First-principles data

At the HSE06 level, substitutional selenium on the sulfur site (Se_S) (4-fold site) in TiVS3 [P21/m] (1 out of 18) shows a density of states within about 0.4 eV of the Fermi energy of 0.410 states/eV per atom.

According to PBEsol, a neutral As interstitial in InGa3N2As2 [Pm] (32-atom cell) has a density of states within about 0.4 eV of the Fermi energy of 0.167 states/eV per atom.

At the PBEsol level, Sc substituting for V in Mg2VO4 [Fd-3m] (1 in 4) shows a unit-cell parameter a of 8.391 Å, an average nearest-neighbor distance at the 4-coordinate dopant site of 1.976 Å and a volume change per atom of 2.311 %.

According to r²SCAN, a (010) film of AlCu (about 8 Å thick (on the ordered crystal's own axes), with Ti for the outermost Al) has a density of states within about 0.2 eV of the Fermi energy of 0.764 states/eV per atom.

According to PBEsol, the (100) Sc5In2Al surface [I4/mmm] (film thickness 6.7 Å) has a WF of 3.56 eV.

According to PBEsol, substitutional platinum on the germanium site (Pt_Ge) in Cr3Ge [Pm-3n] (1 out of 8) has a ΔE_sub of 0.61 eV.

At the r²SCAN level, Nb substituting for Ti (site 1 of 3) in Ti3TaAl8 [Amm2] (1 in 9) shows a unit-cell parameter a of 7.963 Å, a lattice constant b of 3.910 Å, a cell length c of 12.14 Å, an average nearest-neighbor distance at the 12-coordinate dopant site of 2.834 Å and a volume change per atom of 0.127 %.

At the HSE06 level, substitutional titanium on the silicon site (Ti_Si) in ditantalum silicide [I4/mcm] (1 out of 8) shows a density of states within about 0.4 eV of the Fermi energy of 0.509 states/eV per atom.

At the LDA level, Sr2FeRuO6 [Fm-3m] shows a density of states within about 0.4 eV of the Fermi energy of 0.566 states/eV per atom, a spin polarization ratio near the Fermi energy of 38.80 % and a max. atomic spin moment m_s of 3.305 μ_B.

According to r²SCAN, the (001) Ca3Ir4Sn4 surface [I-43m] (film thickness 8.0 Å) has an E_surf of 1.39 J/m2.

At the LDA level, chromium diarsenide [C2/m] shows a calculated band-gap energy of 0.00 eV.

According to PBEsol, a neutral Si-on-Sn antisite (site 1 of 3) in Sn3Si4Ge7 [Imm2] (28-atom cell, from the pure elements) has an E_form of -0.11 eV.

According to r²SCAN-L, a neutral scandium antisite on the gallium site (Sc_Ga) in Sc4AgZnGa2 [R-3m] (supercell size: 32 atoms) has a density of states within about 0.4 eV of the Fermi energy of 0.926 states/eV per atom.

According to PBEsol, a (10-10)-oriented slab of Mg3Y3Pd2Au (slab thickness of about 13 Å, surface indexed in the ordered cell) has a WF of 3.28 eV.

According to HSE06, the (110) Sc5SiS4 surface [I4/m] (film thickness 11.6 Å) has a calculated band-gap energy of 0.00 eV.

According to r²SCAN, Cs2NaLi2Br5 [C2/m] has a directionally averaged hole effective mass (harmonic mean) of 1.358 m_e.